First-principles data

| compound | space group | system | theory | typical distance from Al to the nearest Al [Å] | typical distance from Al to the nearest Ti [Å] | typical distance from Ti to the nearest Ti [Å] |
|---|---|---|---|---|---|---|
| TiAl | #123 | random distribution of Ti on the Al sublattice, defect-to-lattice-site ratio 2.9:100, corresponding to 6% of the aluminum positions | DFT-PBEsol | 2.80 | 2.80 | 2.79 |